Calculated properties

Sb2SSeTe (space group P21/m, No. 11) by HSE03 -> calculated band gap 0.39 eV
YFe4As2 (space group P42/mnm), (100) surface, 3.6 Å film by HSE06 -> calculated band gap 0.00 eV
GaAl2PAs2 (010) surface (space group Imm2, No. 44), 5.9 Å thick film by HSE06@PBE -> calculated band gap 1.17 eV
Ti2NbZn3 (space group P4/mmm) by HISS+SOC -> calculated band gap 0.00 eV